{"formula": "AlScYN3", "sg": "Imm2", "case": "+3.6% uniaxial strain along [001]", "xc": "DFT-LDA", "remark": "doubtful: the gap is so narrow that the bands may be inverted", "harmonic average of the effective mass of holes over crystal directions [m₀]": 0.398}
{"formula": "Zn2Mg2S3Se", "sg": "P3m1", "case": "+1.6% biaxial strain in the (0001) plane", "xc": "DFT (PBEsol)", "relative change in the (0001) interplanar spacing [%]": -1.270}